Computed values

1. amorphous HfO2 with 6.7 OH per nm², reaction O-[C3H9Si]* + Hf(NMe2)4 → O-Hf(NMe2)3* + [C3H9Si]NMe2 (Hf(NMe2)4 = tetrakis(dimethylamido)hafnium) at a full inhibitor layer of methoxytrimethylsilane (bound by SiMe3(OMe) + H* → SiC3H9* + CH4O; 2.5 per nm²), 1.19 nm² cell, gas at 10 Pa: transition-state theory on HSE06-D3(BJ)//r2SCAN+rVV10 (remark: not checked against measurements; an unconfirmed saddle; one patch of a glass that a learned potential made; other bonds change too; with estimated vibrations) log10 of the net turnover frequency in s⁻¹ at 150 °C, neglecting competing reactions -20.8, log10 of the net turnover frequency in s⁻¹ at 250 °C, neglecting competing reactions -18.4, log10 of the net turnover frequency in s⁻¹ at 350 °C, neglecting competing reactions -16.7